Task: estimate the HSE06 hybrid DFT result for Sn2Ge3Si3 [Cmm2].
Answer: Debye temperature from elastic constants 371.9 K

Task: estimate the r2SCAN meta-GGA result for ZrTiN2 [Pmmn].
Answer: Debye temperature from elastic constants 764.2 K

Q: What does MACE-MPA-0 (machine-learned potential) give for TaVNb2W2C6 [Amm2]?
A: The Debye temperature from elastic constants is 577.5 K.

Q: What does PET-MAD-S 1.6 (machine-learned potential) give for ZrTaAlC [P-6m2]?
A: The Debye temperature from elastic constants is 455.4 K.

Task: estimate the DFT (PBEsol) result for Sc2TiC2 [C2/c].
Answer: Debye temperature from elastic constants 691.8 K

Q: What does DFT (PBEsol) give for AgNaSn2Br6 [R3]?
A: The Debye temperature from elastic constants is 99.51 K.

Task: estimate the r2SCAN meta-GGA result for LiZr3 [Cmcm].
Answer: Debye temperature from elastic constants 230.9 K

Q: What does DFT (PBEsol) give for TaW2Ga [P4/mmm]?
A: The Debye temperature from elastic constants is 331.0 K.

Q: What does rev-vdW-DF2 give for Ir2CdAl [P4/mmm]?
A: The Debye temperature from elastic constants is 306.4 K.

Task: estimate the DFT (PBEsol) result for W4MoC5 [Amm2].
Answer: Debye temperature from elastic constants 677.9 K

Task: estimate the r2SCAN meta-GGA result for Cd2Mg5S7 [R3m].
Answer: Debye temperature from elastic constants 306.0 K

Q: What does DFT (PBEsol) give for AuVS2 [R-3m]?
A: The Debye temperature from elastic constants is 340.7 K.

Q: What does DFT (PBEsol) give for Cs4Na2AsP [P-6m2]?
A: The Debye temperature from elastic constants is 131.6 K.

Q: What does DFT (PBEsol) give for LiTlHfF6 [P312]?
A: The Debye temperature from elastic constants is 182.9 K.

Q: What does DFT (PBEsol) give for HfNbC2 [R3m]?
A: The Debye temperature from elastic constants is 527.1 K.

Task: estimate the r2SCAN meta-GGA result for γ-titanium monoaluminide [P4/mmm].
Answer: Debye temperature from elastic constants 586.9 K